Calculated properties

TiN(111)/o-Hf0.5Zr0.5O2/TiN(111) capacitor, Ti atom (bonded to 3 N at 2.02 to 2.10 Å and 2 O at 2.12 to 2.27 Å; in the electrode's outer plane that the polarization points away from) in a stack
functional: DFT (r2SCAN)
remark: one small model of the interface; the stack's own moments are left out
ground-state Bader charge of Ti: 1.51 e

gaseous Ru(EtCp)2, name: bis(ethylcyclopentadienyl)ruthenium
functional: ωB97X-D3(BJ)
shortest Ru–C bond length (central atom to ligand): 2.165 angstrom
longest Ru–C distance from the central atom to a ligand: 2.173 angstrom
EtCp-Ru-EtCp angle: 180 degrees